First-principles data

[HSE06 ΔSCF on r2SCAN+rVV10 geometries] α-cristobalite SiO2(101) with 4.9 single silanols per nm², N atom (in C16H41HfN4; bonded to 2 C and Hf; N-C 1.45 to 1.46 Å, N-Hf 2.03 Å; one of 2 alike) of reacted Hf(NEt2)4 (turned into C16H41HfN4 (with H from the slab, on O)), coverage 0.61 per nm² (remark: not checked against measurements; other products may be lower): core-level N 1s binding-energy shift (relative to N bonded to 2 C and Hf in gaseous Hf(NEt2)4) = -0.16 eV
[HSE06 ΔSCF] Si₃N₄ on polar-face Al₀.₂₅Ga₀.₇₅N, N atom (bonded to 1 Si at 1.88 Å, 1 Al at 1.89 Å and 2 Ga at 1.98 to 2.04 Å; 5.2 Å from the defect's centre; 0.7 Å into the Al0.25Ga0.75N from the interface at the N face (000-1) of Al0.25Ga0.75N) at an N vacancy (charge -1; 1.8 Å into the amorphous Si3N4 from the interface at the N face (000-1) of Al0.25Ga0.75N) in a stack (remark: atoms' shifts narrowly missed their lab check; one small model of the interface): core-level N 1s binding-energy shift (relative to the same atom without the defect) = 1.70 eV